Simulation summary

1. PtSi (011)/Sr3SiO5 (100) stack: r²SCAN+rVV10 with HSE06 band edges (remark: this method failed a lab check: a barrier's change between two metals on one substrate) electron barrier 2.25 eV, hole barrier 3.37 eV
2. I41md NbAs(103) on Pnma ThSe2(001): r²SCAN+rVV10 shortest distance across 2.65 Å, interface dipole 0.35 eV
3. NiSb (10-10) covered by CuAl2 (101): r²SCAN+rVV10 work of separation 1.66 J/m², shortest distance across 2.36 Å, contact potential -0.18 eV
4. AlInAs2 (100) [zincblende (110)] covered by Na4OI2 (001): r²SCAN+rVV10 work of separation 0.19 J/m², shortest distance across 3.49 Å, interface dipole -0.42 eV
5. O in Co at 750 K: DFT (r2SCAN) segregation energy at the deepest site -1.399 eV, volume added per dissolved atom 9.694 Å³
6. HfIr3 (100)/Ba2NF (10-14) stack: r²SCAN+rVV10 with HSE06 band edges (remark: this method failed a lab check: a barrier's change between two metals on one substrate) electron barrier 0.57 eV, hole barrier 1.27 eV
7. PtSeTe/In2Se3-oct bilayer: HSE06 with r²SCAN's spin-orbit shift (remark: unreliable, as it has next to no gap) calculated lower sheet's gap 1.504 eV, calculated upper sheet's gap 1.131 eV
8. ZnTe/Hg0.0625Cd0.75Mg0.1875Se interface (substrate: ZnTe(001)): HSE06 + spin-orbit coupling electron barrier from the first layer into the second -1.290 eV, hole barrier from the first layer into the second 0.912 eV, calculated first layer's gap 1.989 eV, calculated second layer's gap 1.611 eV
9. Ti5Si3 on AlAs (001): DFT (r2SCAN) interface energy 0.77 J/m²
10. ZrNi2Ga on AlAs (110): DFT (r2SCAN) interface energy 0.49 J/m²
11. InSb (110)/InGaSb2 (100) [zincblende (110)] heterostructure: r²SCAN+rVV10 with dielectric-dependent hybrid r²SCAN band edges (remark: not checked against measurements) valence offset (film less substrate) -0.06 eV, conduction offset (film less substrate) -0.05 eV
12. MoxW1−xS2 (x = 0.75)/WS2 bilayer: HSE06 with r²SCAN's spin-orbit shift calculated lower sheet's gap 2.044 eV, calculated upper sheet's gap 2.064 eV
13. CdS1−xSex (x = 0.1875)/InP interface (substrate: InP(110)): HSE06 + spin-orbit coupling hole barrier from the first layer into the second -0.744 eV, calculated first layer's gap 1.914 eV, calculated second layer's gap 1.384 eV
14. I-42d CuAlSe2(110) on I-42d ZnGeAs2(110): r²SCAN+rVV10 work of separation 1.37 J/m², shortest distance across 2.33 Å, interface dipole 0.04 eV
15. Pt on Si(111): r²SCAN with HSE06 band edges electron barrier 0.66 eV, hole barrier 0.45 eV [expt.: Pt on Si: Schottky barrier for electrons 0.9 eV (n-type, highest recorded for a metal on Si), Schottky barrier for holes 0.25 eV (p-type; thin platinum silicide layer forms at interface)]
16. GaAs on Ge(001) with Tl incorporated on Ge sites at the interface, 1.55×10¹⁴ per cm²: DFT (r2SCAN) segregation energy (from the interior of Ge) -0.60 eV
17. GaN/a-Ta0.9Ga0.1O2.4 interface: DFT (r2SCAN) (remark: a learned potential made the glass) insulator density 6.617 g/cm³, insulator's optical permittivity 3.832
18. BaSnO3 (100) covered by ZrSi2 (010): r²SCAN+rVV10 shortest distance across 2.10 Å, interface dipole -0.24 eV
19. Ta2O5 (110) covered by Ti (10-11): r²SCAN+rVV10 (remark: this method failed a lab check: work of separation) work of separation 3.33 J/m²
20. Hg0.1875Mg0.8125S/ZnS0.5Se0.375Te0.125 on Hg0.125Mg0.875S(001): HSE06 + spin-orbit coupling electron barrier from the first layer into the second 0.318 eV, hole barrier from the first layer into the second -1.305 eV, calculated first layer's gap 3.199 eV, calculated second layer's gap 2.212 eV
21. Si(001)/MoSi2(110) heterointerface with In atoms occupying Si sites, 1.12×10¹⁴ per cm²: DFT (r2SCAN) (remark: an idealized interface; this method failed its lab check) segregation energy (from the interior of Si) -1.16 eV, segregation energy (from the interior of MoSi2) -1.90 eV, partition energy (inside MoSi2 less inside Si) 0.74 eV, shift of the electron barrier (doped less clean) -0.01 eV
22. ZrRu (110) covered by Nb3S4 (10-10): r²SCAN+rVV10 work of separation 2.60 J/m², shortest distance across 2.44 Å, contact potential -0.72 eV
23. 3C-SiC/a-Al2Zr2O7 interface: DFT (r2SCAN) (remark: a learned potential made the glass; this method failed its lab check) insulator density 4.207 g/cm³, insulator's optical permittivity 3.596
24. 1L SnSe2 contacted by Tl (10-10): r²SCAN+rVV10 unrelaxed work of separation 0.679 J/m², spacing 2.519 Å, work function of the contact 3.693 eV, change of vacuum level on adding the sheet 1.399 eV
25. 4H-SiC/a-Si0.5Zr0.5O1.71N0.19 interface: DFT (r2SCAN) (remark: a learned potential made the glass) insulator density 3.664 g/cm³, insulator's optical permittivity 3.333
26. As in place of P at the interface of Au(001) on InP(001), 1.43×10¹⁴ per cm²: hybrid DFT (HSE06) (remark: an idealized interface; the same calculation in r2SCAN failed its lab check on Si and Ge) energy relative to the main interface site (in place of P, in the interior of InP) 0.06 eV, energy relative to the main interface site (in place of P, in the fourth atomic layer of InP) 0.05 eV, energy relative to the main interface site (in place of P, in the second atomic layer of InP) 0.00 eV
27. SrF2 (111) covered by TbZn (110): r²SCAN+rVV10 shortest distance across 2.25 Å, interface dipole 0.99 eV
28. InAs/In0.5625Ga0.4375As on InP(001): HSE06 + spin-orbit coupling electron barrier from the first layer into the second 0.148 eV, hole barrier from the first layer into the second 0.134 eV, calculated first layer's gap 0.319 eV, calculated second layer's gap 0.601 eV
29. P63/mmc Co(10-10) on P4/nmm PaAs2(001): r²SCAN+rVV10 work of separation 2.82 J/m², shortest distance across 2.30 Å, contact potential 0.21 eV
30. GaN/a-Al0.7Si0.3ON0.43 interface: r²SCAN with hybrid band edges (remark: a learned potential made the glass; this method failed a lab check: barrier for electrons) electron barrier 2.778 eV
31. HfGe on SiGe (001): DFT (r2SCAN) interface energy 1.36 J/m²
32. BaxPb1−xTiO3 (x = 0.5)/NaNbO3 interface (substrate: KTaO3(001)): a dielectric-dependent hybrid + spin-orbit coupling hole barrier from the first layer into the second 0.688 eV, calculated first layer's gap 2.585 eV, calculated second layer's gap 3.147 eV